Computed values

## loss of one H atom from adsorbed C$_{2}$H$_{2}$ to the Rh(100) surface, leaving CHC* and H*
rev-vdW-DF2 results
remark: not checked against measurements
ΔE$_{r}$ (each adsorbed species calculated separately): 0.09 eV

## protonolysis reaction Ti(NH$_{2}$)I$_{3}$(g) + NH$_{3}$(g) → Ti(NH$_{2}$)$_{2}$I$_{2}$(g) + HI(g)
ωB97X-D3(BJ) results
Ti–I interatomic distance for the bond that reacts in the first reactant: 2.53 Å
Mayer bond order of the first reactant's reacting titanium–iodine bond: 1.20
Hirshfeld atomic charge on titanium in reactant 1: 0.29 e
d(H–N) of the reacting bond in the second reactant: 1.01 Å
Mayer bond index for the H-N bond that reacts in the second reactant: 1.00